r²SCAN+rVV10 run on single-silanol-terminated (101) surface of α-cristobalite SiO2 with a hydroxyl density of 4.9 nm⁻², etch step (*O)3Si(OCH3) + HCl(g) → (*O)2SiCl(OCH3) + *OH (HCl breaking the Si-O back bond), 1.63 nm² cell (remark: charges from the smooth valence density) finished: Bader charge of the reacting O atom at the transition state = -1.52 e, Bader charge of the reacting Si atom at the transition state = 3.16 e, Bader charge of the reacting Cl atom at the transition state = -0.74 e, Bader charge of the reacting H atom at the transition state = 0.67 e